Formula	Case	Theory	Remark	Result
reaction Ru(dmbd)(CO)3* → Ru(CH3C(CH2)C(CH2)CH2)(CO)3* + H* on Al-terminated RuAl(100) precovered with 6.2 CH3 per nm²	1.61 nm² cell, dmbd: 2,3-dimethylbutadiene	r2SCAN+rVV10//rev-vdW-DF2	the same calculation in rev-vdW-DF2 missed its lab check on clean surfaces' barriers; the barrier may be too high, as the path starts above the reactants' lowest state	E$_a$ from the adsorbed reactant 2.00 eV; energy of the activated complex relative to the reactant in the gas phase 1.16 eV
amorphous In-Ga oxide (In:Ga = 1:5)	Ga atom (with a share of the trapped electrons; neighbours O at 1.96, 2.01, 2.02 and 2.11 Å; nearest metal Ga at 2.45 Å; 3.15 Å from the defect) at interstitial H (charge -1; as a hydroxyl; nearest metals Ga at 2.3 Å, Ga at 2.8 Å, Ga at 2.8 Å, Ga at 2.8 Å and Ga at 3.2 Å)	LAK ΔSCF on r2SCAN geometries	not checked against measurements; a learned potential made the glass; the structure isn't a minimum in HSE06; metals trap two of the electrons, and in HSE06 such forms are almost never as stable as charge +1; without the cell's charged background, about 0.2 eV higher per unit of positive charge	Ga 2p core-level shift (CLS) from the mean Ga binding energy in the pristine film -0.60 eV